Simulation summary

| formula | symmetry | system | method | remark | result |
|---|---|---|---|---|---|
| Cr2Rh3Pt4 | C2/m | (001) surface, 15.3 Å film | PBEsol+DMFT | not the ground state | maximum dynamically screened moment of a d shell in the paramagnetic state 3.409 μ_B; largest instantaneous d-electron local moment 3.698 μ_B |
| CoTeS2 | R-3m | - | PBEsol+DMFT | - | maximum dynamically screened moment of a d shell in the paramagnetic state 0.137 μ_B; largest instantaneous d-electron local moment 1.309 μ_B |
| CoSn2 | I4/mcm | - | PBEsol+DMFT | - | maximum dynamically screened moment of a d shell in the paramagnetic state 0.176 μ_B; largest instantaneous d-electron local moment 1.392 μ_B |
| Cr3GeC | Cmcm | - | PBEsol+DMFT | - | maximum dynamically screened moment of a d shell in the paramagnetic state 0.867 μ_B; largest instantaneous d-electron local moment 2.143 μ_B |
| NiSb2(001) | Pa-3 | thickness t = 9.3 Å | PBEsol+DMFT | - | maximum dynamically screened moment of a d shell in the paramagnetic state 0.039 μ_B; largest instantaneous d-electron local moment 0.967 μ_B; quasiparticle mass enhancement factor m*/mb 1.108 |
| Mn4FeAl5(110) | P4/mmm | thickness t = 7.9 Å | PBEsol+DMFT | - | maximum dynamically screened moment of a d shell in the paramagnetic state 2.844 μ_B; largest instantaneous d-electron local moment 3.140 μ_B |
| PtNi2(001) | I41/amd | thickness t = 16.5 Å | PBEsol+DMFT | - | maximum dynamically screened moment of a d shell in the paramagnetic state 0.622 μ_B; largest instantaneous d-electron local moment 1.070 μ_B; quasiparticle mass enhancement factor m*/mb 2.101 |
| MnN | I4/mmm | S substituting for N, 1 in 16 | PBEsol+DMFT | - | maximum dynamically screened moment of a d shell in the paramagnetic state 3.565 μ_B; largest instantaneous d-electron local moment 3.769 μ_B |
| SrRu2O6 | P-31m | F substituting for O, 1/18 substitution | PBEsol+DMFT | - | maximum dynamically screened moment of a d shell in the paramagnetic state 2.154 μ_B; largest instantaneous d-electron local moment 2.527 μ_B |
| Fe6BSi2 | P-62m | - | PBEsol+DMFT | - | maximum dynamically screened moment of a d shell in the paramagnetic state 1.417 μ_B; largest instantaneous d-electron local moment 2.087 μ_B; quasiparticle mass enhancement factor m*/mb 3.139 |
| MgMnF4(001) | C2/c | thickness t = 7.3 Å | PBEsol+DMFT | - | maximum dynamically screened moment of a d shell in the paramagnetic state 4.923 μ_B; largest instantaneous d-electron local moment 4.930 μ_B |
| ZnNi2Se4 | I41/amd | - | PBEsol+DMFT | - | maximum dynamically screened moment of a d shell in the paramagnetic state 0.255 μ_B; largest instantaneous d-electron local moment 1.122 μ_B |
| Fe5Al4Si(110) | P4/mmm | thickness t = 4.0 Å | PBEsol+DMFT | - | maximum dynamically screened moment of a d shell in the paramagnetic state 1.610 μ_B; largest instantaneous d-electron local moment 2.197 μ_B; quasiparticle mass enhancement factor m*/mb 3.416 |
| IrRhIn2 | Fm-3m | - | PBEsol+DMFT | - | maximum dynamically screened moment of a d shell in the paramagnetic state 0.113 μ_B; largest instantaneous d-electron local moment 1.136 μ_B; quasiparticle mass enhancement factor m*/mb 1.095 |
| MnGa4 | R-3m | Hf substituting for Mn, 1/6 substitution | PBEsol+DMFT | - | maximum dynamically screened moment of a d shell in the paramagnetic state 0.498 μ_B; largest instantaneous d-electron local moment 1.968 μ_B |
| K2RuBr6 | C2/m | - | PBEsol+DMFT | - | maximum dynamically screened moment of a d shell in the paramagnetic state 1.757 μ_B; largest instantaneous d-electron local moment 2.148 μ_B |
| K3Cu2O4 | Cmcm | neutral missing K atom (6-fold site), periodic cell with 36 atoms | PBEsol+DMFT | - | maximum dynamically screened moment of a d shell in the paramagnetic state 0.758 μ_B; largest instantaneous d-electron local moment 0.903 μ_B |
| ZrRhAs | F-43m | neutral antisite Zr on the Rh sublattice, periodic cell with 24 atoms | PBEsol+DMFT | - | maximum dynamically screened moment of a d shell in the paramagnetic state 0.049 μ_B; largest instantaneous d-electron local moment 1.189 μ_B |
| BaMnAs2O8(100) | C2/m | thickness t = 8.1 Å | PBEsol+DMFT | not the ground state | maximum dynamically screened moment of a d shell in the paramagnetic state 2.664 μ_B; largest instantaneous d-electron local moment 2.946 μ_B |
| Hf2CoSn(100) | P21/m | thickness t = 5.4 Å | PBEsol+DMFT | - | maximum dynamically screened moment of a d shell in the paramagnetic state 0.076 μ_B; largest instantaneous d-electron local moment 1.423 μ_B; quasiparticle mass enhancement factor m*/mb 1.052 |
| HfTiInN | P-3m1 | - | PBEsol+DMFT | - | maximum dynamically screened moment of a d shell in the paramagnetic state 0.104 μ_B; largest instantaneous d-electron local moment 1.568 μ_B |
| Co3Si | P63/mmc | Mo substituting for Si, 1/6 substitution | PBEsol+DMFT | - | maximum dynamically screened moment of a d shell in the paramagnetic state 0.307 μ_B; largest instantaneous d-electron local moment 1.760 μ_B |
| MoCo3(100) | Pmmn | thickness t = 6.0 Å | PBEsol+DMFT | - | maximum dynamically screened moment of a d shell in the paramagnetic state 0.658 μ_B; largest instantaneous d-electron local moment 1.841 μ_B; quasiparticle mass enhancement factor m*/mb 1.903 |
| TiCu3Al2 | P63/mmc | neutral missing Ti atom, periodic cell with 48 atoms | PBEsol+DMFT | - | maximum dynamically screened moment of a d shell in the paramagnetic state 0.313 μ_B; largest instantaneous d-electron local moment 1.701 μ_B |